DFT results

An In atom (neighbours O at 2.11, 2.15, 2.21 and 2.37 Å; H at 1.73 Å; nearest metal Zn at 3.06 Å; 1.73 Å from the defect) at interstitial H (charge -1; as H on metal; nearest metals In at 1.7 Å, Ga at 2.4 Å, In at 2.6 Å, In at 3.1 Å and In at 3.2 Å) in glassy InGaZnO4 was studied in r²SCAN (remark: not checked against measurements; a learned potential made the glass; usually not the lowest form at this charge; without the cell's charged background, about 0.2 eV higher per unit of positive charge; with the core hole its sign may differ), where its initial-state In 1s core-level shift (CLS) from the mean In binding energy in the defect-free film equals 0.02 eV and its initial-state contribution to the In 1s binding energy shift, referenced to the same atom with no defect present equals -0.38 eV.